DFT results

| Crystal | Case | Method | Remark | Result |
|---|---|---|---|---|
| CH3N(CH2)CH2CH2N* → CH2N(CH2)CH2CH2N* + H* on the Al-terminated Ni2Al3(10-11) surface | - | harmonic transition-state theory on optB88-vdW//rev-vdW-DF2 | the same calculation in rev-vdW-DF2 missed its lab check on barriers | log10 k_f(200 °C) in s⁻¹ -3.3; log10 k_f(300 °C) in s⁻¹ -0.5; log10 k_f(400 °C) in s⁻¹ 1.5; log₁₀(k_−1/s⁻¹), reverse step, per site with θ = 1 for each reacting adsorbate, T = 300 °C -3.7 |
| CH3CH(CH2)OH* → CH3C(CH2)OH* + H* on W(110) | - | harmonic transition-state theory on optB88-vdW//rev-vdW-DF2 | the same calculation in rev-vdW-DF2 missed its lab check on barriers | log10 k_f(200 °C) in s⁻¹ 9.7; log10 k_f(300 °C) in s⁻¹ 10.1; log10 k_f(400 °C) in s⁻¹ 10.4; log₁₀(k_−1/s⁻¹), reverse step, per site with θ = 1 for each reacting adsorbate, T = 300 °C 4.5 |
| CH3OH* dissociation to CH3O* + H* on N(CH3)2/Mo(110) with 4.5 N(CH3)2 species/nm² | cell cross-section 1.12 nm^2 | harmonic transition-state theory on RPBE//rev-vdW-DF2 | the layer rearranges into a higher form than its reference, and a lower one may exist; the reactant is unbound in this method, so this means little | log10 k_f(200 °C) in s⁻¹ 4.5; log10 k_f(300 °C) in s⁻¹ 5.8; log10 k_f(400 °C) in s⁻¹ 6.7 |
| AlH(CH3)2_ads + CuI_ads → AlH(CH3)2I_ads + Cu_ads on mixed Al/Cu-terminated θ-CuAl2(101) | - | harmonic transition-state theory on optB88-vdW//rev-vdW-DF2 | the same calculation in rev-vdW-DF2 missed its lab check on barriers | log10 of the forward rate constant in site⁻¹ s⁻¹ at 200 °C and unit coverages 6.9; log10 of the forward rate constant in site⁻¹ s⁻¹ at 300 °C and unit coverages 7.8; log10 of the forward rate constant in site⁻¹ s⁻¹ at 400 °C and unit coverages 8.5 |
| reaction Ni(acac)2* + H* → Ni(acac)* + Hacac* on Al/Ni-terminated NiAl(110) precovered with 11.0 H per nm² | 1.64 nm² cell, Hacac: acetylacetone (enol), acac: acetylacetonate | harmonic transition-state theory on rev-vdW-DF2 | this method missed its lab check on clean surfaces' barriers; a lower path, on which other bonds change too, may exist; only an estimate, as no saddle converged; may be too fast, as any rise to the separated fragments isn't counted | log10 of the forward rate constant in site⁻¹ s⁻¹ at 200 °C and unit coverages 3.4; log10 of the forward rate constant in site⁻¹ s⁻¹ at 300 °C and unit coverages 5.3; log10 of the forward rate constant in site⁻¹ s⁻¹ at 400 °C and unit coverages 6.6 |
| SiHCl3* → SiHCl2* + Cl* elementary reaction on Si-terminated PtSi ((011) facet, axes b < a < c) with an F precoverage of 5.1 per nm² | cell cross-section 1.58 nm^2 | harmonic transition-state theory on optB88-vdW//rev-vdW-DF2 | the same calculation in rev-vdW-DF2 missed its lab check on clean surfaces' barriers | log10 k_f(200 °C) in s⁻¹ -6.8; log10 k_f(300 °C) in s⁻¹ -3.6; log10 k_f(400 °C) in s⁻¹ -1.3; log10 of the reactive uptake coefficient at 300 °C, excluding site blocking by the layer -15.9 |
| Co(PF3)4* dissociation into Co(PF3)3* and PF3* on the Co/Si-terminated CoSi2(110) surface | - | harmonic transition-state theory on rev-vdW-DF2 | this method missed its lab check on barriers | log10 k_f(200 °C) in s⁻¹ 7.2; log10 k_f(300 °C) in s⁻¹ 7.9; log10 k_f(400 °C) in s⁻¹ 8.4; log₁₀(k_−1/s⁻¹), reverse step, per site with θ = 1 for each reacting adsorbate, T = 300 °C -16.8 |
| Langmuir–Hinshelwood reaction of Ta(CH3O)4(NH)* with H* yielding Ta(CH3O)3(NH)* and CH3OH* on N-terminated epsilon-TaN(10-11) | - | harmonic transition-state theory on RPBE//rev-vdW-DF2 | only an estimate, as no saddle converged | log10 of the forward rate constant in site⁻¹ s⁻¹ at 200 °C and unit coverages 8.0; log10 of the forward rate constant in site⁻¹ s⁻¹ at 300 °C and unit coverages 9.4; log10 of the forward rate constant in site⁻¹ s⁻¹ at 400 °C and unit coverages 10.4; log₁₀(k_−1/s⁻¹), reverse step, per site with θ = 1 for each reacting adsorbate, T = 300 °C 11.1 |
| reaction Ir(MeCp)(cod)* + O* → Ir(cyclo[C(CH2)CHCHCHCH])(cod)* + OH* on Ir(111) precovered with 7.4 O per nm² | 1.61 nm² cell, cod: 1,5-cyclooctadiene | harmonic transition-state theory on RPBE//rev-vdW-DF2 | includes a transfer of charge that depends on the cell, and is probably overstated; the barrier may be too high, as the path starts above the reactants' lowest state; may be too fast, as any rise to the separated fragments isn't counted | log10 of the forward rate constant in site⁻¹ s⁻¹ at 200 °C and unit coverages 4.6; log10 of the forward rate constant in site⁻¹ s⁻¹ at 300 °C and unit coverages 6.0; log10 of the forward rate constant in site⁻¹ s⁻¹ at 400 °C and unit coverages 7.0 |
| reaction NiCp(NO)* → Ni(cyclo[CCHCHCHCH])(NO)* + H* on Ni-terminated δ-Ni2Si(100) (axes b < a < c) | - | harmonic transition-state theory on r2SCAN+rVV10//rev-vdW-DF2 | the same calculation in rev-vdW-DF2 missed its lab check on barriers; an adsorbate's ring lies on the surface, and has nearly left its metal | log10 k_f(200 °C) in s⁻¹ 4.2; log10 k_f(300 °C) in s⁻¹ 5.9; log10 k_f(400 °C) in s⁻¹ 7.1; log₁₀(k_−1/s⁻¹), reverse step, per site with θ = 1 for each reacting adsorbate, T = 300 °C 11.6 |
| (CH3)3CNH2* → CH3C(CH2)(CH3)NH2* + H* step on rhodium(111) carrying 2.5 preadsorbed N,N'-dimethylacetamidinate (Me-amd) ligands per nm² | 1.57 nm² cell, Me-amd: N,N'-dimethylacetamidinate | harmonic transition-state theory on RPBE//rev-vdW-DF2 | may be too fast, as any rise to the separated fragments isn't counted; the reactant is unbound in this method, so this means little | log10 k_f(200 °C) in s⁻¹ 3.7; log10 k_f(300 °C) in s⁻¹ 5.2; log10 k_f(400 °C) in s⁻¹ 6.3 |
| Si2Cl6* → 2 SiCl3* step on TiSi2(111) (C54 phase, Si-terminated) at a precoverage of 8.8 CH3 per nm² | cell cross-section 1.36 nm^2 | harmonic transition-state theory on RPBE//rev-vdW-DF2 | the surface itself rearranges; the layer rearranges into a higher form than its reference, and a lower one may exist; may include a further rebuilding of the surface; only an estimate, as no saddle converged; may be too fast, as any rise to the separated fragments isn't counted; the reactant is unbound in this method, so this means little | log10 k_f(200 °C) in s⁻¹ -61.9; log10 k_f(300 °C) in s⁻¹ -49.1; log10 k_f(400 °C) in s⁻¹ -40.1 |
| surface step CH2N(CH2)CH2* → CH2NCH2* + CH2* on aluminum/copper-terminated η2-CuAl(001), cell axes b < c < a | - | harmonic transition-state theory on r2SCAN+rVV10//rev-vdW-DF2 | the same calculation in rev-vdW-DF2 missed its lab check on barriers; a much lower path may exist | log10 k_f(200 °C) in s⁻¹ -4.8; log10 k_f(300 °C) in s⁻¹ -1.6; log10 k_f(400 °C) in s⁻¹ 0.6; log₁₀(k_−1/s⁻¹), reverse step, per site with θ = 1 for each reacting adsorbate, T = 300 °C -6.0 |
| HCl* → Cl* + H* step on Al-terminated Al3Ti(110) carrying a preadsorbed chlorine density of 11.4 per nm² | cell cross-section 1.4 nm^2 | harmonic transition-state theory on rev-vdW-DF2 | this method missed its lab check on clean surfaces' barriers; the surface itself rearranges; the layer rearranges into a lower form than its reference; an adsorbed state may be short-lived; the layer has a lower arrangement that the search missed; counts from the reactant's rearranged layer; the top may be too high, as its layer is in a higher form than the reactant's; may include a further rebuilding of the surface | log10 k_f(200 °C) in s⁻¹ 6.7; log10 k_f(300 °C) in s⁻¹ 7.5; log10 k_f(400 °C) in s⁻¹ 8.0; log₁₀(k_−1/s⁻¹), reverse step, per site with θ = 1 for each reacting adsorbate, T = 300 °C 3.1 |
| Si3H8* → SiH3SiH2SiH2* + H* on I-precovered, Si-terminated TaSi2(10-12) (6.5 I/nm²) | cell cross-section 1.53 nm^2 | harmonic transition-state theory on rev-vdW-DF2 | this method missed its lab check on clean surfaces' barriers; the surface itself rearranges; an adsorbed state may be short-lived; it may split as it lands; the search may have missed a lower arrangement of the layer; the barrier may be far too high, as the top wasn't joined to the reactant; no saddle, as the path falls straight to the products; further bonds break past the saddle | log10 k_f(200 °C) in s⁻¹ -8.5; log10 k_f(300 °C) in s⁻¹ -5.1; log10 k_f(400 °C) in s⁻¹ -2.8 |
| reaction Ru(C6H6)(tmm)* → Ru(CH2C(CH)CH2)(C6H6)* + H* on Ru(0001) precovered with 10.1 O per nm² | 1.59 nm² cell, tmm: trimethylenemethane | harmonic transition-state theory on optB88-vdW//rev-vdW-DF2 | the same calculation in rev-vdW-DF2 missed its lab check on clean surfaces' barriers; may be too fast, as any rise to the separated fragments isn't counted | log10 k_f(200 °C) in s⁻¹ 2.6; log10 k_f(300 °C) in s⁻¹ 4.5; log10 k_f(400 °C) in s⁻¹ 5.8 |
| formation of AlCl2* and Cl* from AlCl3* on the Al/Rh-terminated RhAl(110) slab with Al preadsorbed at an areal density of 15.8 nm⁻² | cell cross-section 1.01 nm^2 | harmonic transition-state theory on optB88-vdW//rev-vdW-DF2 | the same calculation in rev-vdW-DF2 missed its lab check on clean surfaces' barriers; the surface itself rearranges; may be too fast, as any rise to the separated fragments isn't counted | log10 k_f(200 °C) in s⁻¹ 11.1; log10 k_f(300 °C) in s⁻¹ 11.4; log10 k_f(400 °C) in s⁻¹ 11.6; log10 of the reaction probability per incident gas molecule at 300 °C 0.0 |
| surface reaction ZrCpCl3* + AlCl3* → ZrCpCl2* + AlCl4* on the Al-terminated (110) surface of D0_23 ZrAl3 | - | harmonic transition-state theory on optB88-vdW//rev-vdW-DF2 | the same calculation in rev-vdW-DF2 missed its lab check on barriers; further bonds break past the saddle | log10 of the forward rate constant in site⁻¹ s⁻¹ at 200 °C and unit coverages 6.4; log10 of the forward rate constant in site⁻¹ s⁻¹ at 300 °C and unit coverages 7.4; log10 of the forward rate constant in site⁻¹ s⁻¹ at 400 °C and unit coverages 8.0; log₁₀(k_−1/s⁻¹), reverse step, per site with θ = 1 for each reacting adsorbate, T = 300 °C 7.1 |
| surface reaction Si2H6* → SiH3SiH2* + H* over CoSi(100) (Co/Si termination) at an iPr-dad coverage of 0.6 per nm² | 1.56 nm² cell, iPr-dad: 1,4-diisopropyl-1,4-diazabutadiene | harmonic transition-state theory on optB88-vdW//rev-vdW-DF2 | the same calculation in rev-vdW-DF2 missed its lab check on clean surfaces' barriers; it may split as it lands | log10 k_f(200 °C) in s⁻¹ 9.4; log10 k_f(300 °C) in s⁻¹ 10.0; log10 k_f(400 °C) in s⁻¹ 10.4 |
| reaction MoBr* → Mo* + Br* on Si-terminated Mo3Si(110) precovered with 14.8 Si per nm² | cell cross-section 1.35 nm^2 | harmonic transition-state theory on rev-vdW-DF2 | this method missed its lab check on clean surfaces' barriers; the surface itself rearranges; the layer has a lower arrangement that the search missed; the layer rearranges into a higher form than its reference, and a lower one may exist | log10 k_f(200 °C) in s⁻¹ 3.9; log10 k_f(300 °C) in s⁻¹ 5.3; log10 k_f(400 °C) in s⁻¹ 6.3; log₁₀(k_−1/s⁻¹), reverse step, per site with θ = 1 for each reacting adsorbate, T = 300 °C 12.7 |
| reaction Ti(CH3CH(CH3)O)2* → Ti(CH3CH(CH2)O)(CH3CH(CH3)O)* + H* on Si/Ti-terminated Ti5Si3(0001) | - | harmonic transition-state theory on r2SCAN+rVV10//rev-vdW-DF2 | the same calculation in rev-vdW-DF2 missed its lab check on barriers; run without spin, with rev-vdW-DF2's change with spin added; the program warned about an electronic state | log10 k_f(200 °C) in s⁻¹ 8.2; log10 k_f(300 °C) in s⁻¹ 8.9; log10 k_f(400 °C) in s⁻¹ 9.4; log₁₀(k_−1/s⁻¹), reverse step, per site with θ = 1 for each reacting adsorbate, T = 300 °C -6.0 |
| the reaction Ru(EtCp)2* → Ru(EtCp)* + (EtCp)* on Al-terminated RuAl(100) precovered with 13.6 H per nm² | 1.61 nm² cell | harmonic transition-state theory on optB88-vdW//rev-vdW-DF2 | the same calculation in rev-vdW-DF2 missed its lab check on clean surfaces' barriers; DFT didn't follow the whole path; may be too fast, as any rise to the separated fragments isn't counted | log10 k_f(200 °C) in s⁻¹ -0.1; log10 k_f(300 °C) in s⁻¹ 2.1; log10 k_f(400 °C) in s⁻¹ 3.6 |
| the reaction Al(C2H5)3* → Al(C2H5)2* + C2H5* on Al/Sc-terminated Al3Sc(111) precovered with 2.5 (MeCp) per nm² | 2.03 nm² cell | harmonic transition-state theory on RPBE//rev-vdW-DF2 | the surface itself rearranges; the layer rearranges into a higher form than its reference, and a lower one may exist; may include a further rebuilding of the surface; may be too fast, as any rise to the separated fragments isn't counted; the reactant is unbound in this method, so this means little | log10 k_f(200 °C) in s⁻¹ -12.3; log10 k_f(300 °C) in s⁻¹ -8.3; log10 k_f(400 °C) in s⁻¹ -5.5 |
| reaction TiCpCl3* → TiCpCl2* + Cl* on Al-terminated γ-TiAl(110) precovered with 3.7 CH3CH(CH2)CH3 per nm² | cell cross-section 1.37 nm^2 | harmonic transition-state theory on rev-vdW-DF2 | this method missed its lab check on clean surfaces' barriers; the surface itself rearranges; the barrier may be too high, as the path starts above the reactants' lowest state; the layer rearranges into a higher form than its reference, and a lower one may exist; may include a further rebuilding of the surface; may be too fast, as any rise to the separated fragments isn't counted | log10 k_f(200 °C) in s⁻¹ 4.9; log10 k_f(300 °C) in s⁻¹ 6.3; log10 k_f(400 °C) in s⁻¹ 7.3 |
| the reaction Al(acac)(CH3)2* → Al(acac)(CH3)* + CH3* on Ni(111) | acac: acetylacetonate | harmonic transition-state theory on r2SCAN+rVV10//rev-vdW-DF2 | the same calculation in rev-vdW-DF2 missed its lab check on barriers; a pose with a barely broken bond is lower; DFT didn't follow the whole path | log10 k_f(200 °C) in s⁻¹ 9.8; log10 k_f(300 °C) in s⁻¹ 10.2; log10 k_f(400 °C) in s⁻¹ 10.5 |
| reaction Co(tmeda)Cl* + AlH3Cl* → CoH(tmeda)Cl* + AlH2Cl* on Al/Co-terminated CoAl(110) | tmeda: tetramethylethylenediamine | harmonic transition-state theory on rev-vdW-DF2 | this method missed its lab check on barriers; a lower minimum lies just before the saddle; only an estimate, as no saddle converged | log10 of the forward rate constant in site⁻¹ s⁻¹ at 200 °C and unit coverages 13.0; log10 of the forward rate constant in site⁻¹ s⁻¹ at 300 °C and unit coverages 13.1; log10 of the forward rate constant in site⁻¹ s⁻¹ at 400 °C and unit coverages 13.1 |
| SiH4* → SiH3* + H* on tetragonal WSi2(112), Si-terminated, 4.0 N(CH3)2 nm⁻² precoverage | cell cross-section 1.24 nm^2 | harmonic transition-state theory on RPBE//rev-vdW-DF2 | the reactant is unbound in this method, so this means little | log10 k_f(200 °C) in s⁻¹ -2.9; log10 k_f(300 °C) in s⁻¹ -0.5; log10 k_f(400 °C) in s⁻¹ 1.1 |
| CH3N(CH3)CH2C(CH2)O(ads) → CH3N(CH3)CHC(CH2)O(ads) + H(ads) on NiSi(010) (Ni/Si termination, b < a < c) | - | harmonic transition-state theory on rev-vdW-DF2 | this method missed its lab check on barriers | log10 k_f(200 °C) in s⁻¹ 9.0; log10 k_f(300 °C) in s⁻¹ 10.0; log10 k_f(400 °C) in s⁻¹ 10.7; log₁₀(k_−1/s⁻¹), reverse step, per site with θ = 1 for each reacting adsorbate, T = 300 °C 3.9 |
| reaction SiCl4* → SiCl3* + Cl* on Si-terminated IrSi(011) (axes b < a < c) precovered with 3.8 PF3 per nm² | cell cross-section 1.57 nm^2 | harmonic transition-state theory on optB88-vdW//rev-vdW-DF2 | the same calculation in rev-vdW-DF2 missed its lab check on clean surfaces' barriers; may be too fast, as any rise to the separated fragments isn't counted | log10 k_f(200 °C) in s⁻¹ -3.5; log10 k_f(300 °C) in s⁻¹ -0.8; log10 k_f(400 °C) in s⁻¹ 1.1; log10 of the reactive uptake coefficient at 300 °C, excluding site blocking by the layer -11.7 |
| Si3H8_ads + I_ads → SiH3SiH2SiH2_ads + HI_ads on mixed Mo/Si-terminated tetragonal MoSi2(110) | - | harmonic transition-state theory on optB88-vdW//rev-vdW-DF2 | the same calculation in rev-vdW-DF2 missed its lab check on barriers; an adsorbate has partly split | log10 of the forward rate constant in site⁻¹ s⁻¹ at 200 °C and unit coverages 1.8; log10 of the forward rate constant in site⁻¹ s⁻¹ at 300 °C and unit coverages 3.7; log10 of the forward rate constant in site⁻¹ s⁻¹ at 400 °C and unit coverages 5.2 |
| reaction Hf(N(CH3)2)3(Cp)* + H* → Hf(N(CH3)2)3* + CpH* on Si-terminated HfSi(210) (axes b < c < a) | - | harmonic transition-state theory on RPBE//rev-vdW-DF2 | the path may rise further; only an estimate, as no saddle converged | log10 of the forward rate constant in site⁻¹ s⁻¹ at 200 °C and unit coverages 5.8; log10 of the forward rate constant in site⁻¹ s⁻¹ at 300 °C and unit coverages 6.9; log10 of the forward rate constant in site⁻¹ s⁻¹ at 400 °C and unit coverages 7.7; log₁₀(k_−1/s⁻¹), reverse step, per site with θ = 1 for each reacting adsorbate, T = 300 °C 3.3 |
| step ScBr2* + H* -> ScBr* + HBr* over Sc/Si-terminated ScSi(010), axes c < a < b | - | harmonic transition-state theory on rev-vdW-DF2 | this method missed its lab check on barriers; no saddle, and the path may rise further | log10 of the forward rate constant in site⁻¹ s⁻¹ at 200 °C and unit coverages -21.5; log10 of the forward rate constant in site⁻¹ s⁻¹ at 300 °C and unit coverages -15.3; log10 of the forward rate constant in site⁻¹ s⁻¹ at 400 °C and unit coverages -10.8 |